First-principles data

spinel nickel germanate, gap: HSE06, wavelength: 589, thickness: 500 by r2SCAN+U => calculated Kane energy at the minimum direct band gap 0.00 eV
orthorhombic Li₂B₂Se₅ (Cmcm, #63), gap: HSE06, wavelength: 589, thickness: 500 by r2SCAN meta-GGA => calculated Kane energy at the minimum direct band gap 0.03 eV
La₃Al₅O₁₂ garnet, gap: HSE06, wavelength: 589, thickness: 500 by r2SCAN meta-GGA => calculated Kane energy at the minimum direct band gap 0.00 eV
tetragonal Al₂GeTe (I4̄2d, #122), gap: HSE06, wavelength: 589, thickness: 500 by r2SCAN meta-GGA => calculated Kane energy at the minimum direct band gap 0.01 eV
cubic Tl₃PaF₈ (Pm3̄m, #221), gap: HSE06, wavelength: 589, thickness: 500 by r2SCAN meta-GGA => calculated Kane energy at the minimum direct band gap 0.98 eV
Na3BiO4 (P2/c), gap: HSE06, wavelength: 589, thickness: 500 by r2SCAN meta-GGA => calculated Kane energy at the minimum direct band gap 0.34 eV
rhombohedral CaVO₂ (R3̄m, #166), gap: HSE06, wavelength: 589, thickness: 500 by r2SCAN+U => calculated Kane energy at the minimum direct band gap 0.08 eV
rhombohedral MgAl₁₀O₁₆ (R3m, #160), gap: HSE06, wavelength: 193, thickness: 500 by r2SCAN meta-GGA => calculated Kane energy at the minimum direct band gap 0.12 eV